PbGeTeO6 (P-6c2)
functional: GGA-PBEsol
hole mass (harmonic mean over directions): 0.726 m_e

PtSiS (Pca21)
functional: r²SCAN
hole mass (harmonic mean over directions): 0.405 m_e

BeZn3SeTe3 (Amm2)
functional: r²SCAN
hole mass (harmonic mean over directions): 0.271 m_e

ZnAuAgSiS4 (I-4), +2% biaxial strain in (001), no Poisson relaxation
functional: GLLB-SC
remark: doubtful
hole mass (harmonic mean over directions): 1.050 m_e

Pb5STe4 (R-3m)
functional: MS2
hole mass (harmonic mean over directions): 0.108 m_e

Al5Sb3As2 (C2)
functional: GGA-PBEsol
hole mass (harmonic mean over directions): 0.232 m_e
shear modulus (Hill average): 32.33 GPa
Young's modulus (Hill average): 82.28 GPa
Poisson's ratio (Hill average): 0.272
Vickers hardness (empirical estimate): 4.882 GPa

C16H8Te3 (P212121)
functional: r2SCAN+D3(BJ)
remark: doubtful
hole mass (harmonic mean over directions): 2.436 m_e

Bi3NbO7 (C2221)
functional: mBEEF
remark: doubtful
hole mass (harmonic mean over directions): 1.317 m_e

CI5NS2 (P-1)
functional: HSE06+D3
remark: doubtful: two programs disagree under rev-vdW-DF2
hole mass (harmonic mean over directions): 3.225 m_e

rubidium potassium sodium antimonide RbKNaSb (P-3m1)
functional: r²SCAN
hole mass (harmonic mean over directions): 0.778 m_e
shear modulus (Hill average): 9.54 GPa
Young's modulus (Hill average): 23.49 GPa
elastic constant C11: 31.14 GPa
elastic constant C12: 9.00 GPa

CBr4 (I-42m)
functional: HSE06+D3
remark: doubtful
hole mass (harmonic mean over directions): 2.416 m_e

Zr3GeO8 (I-42m), 4.5 GPa
functional: GLLB-SC
remark: doubtful
hole mass (harmonic mean over directions): 2.755 m_e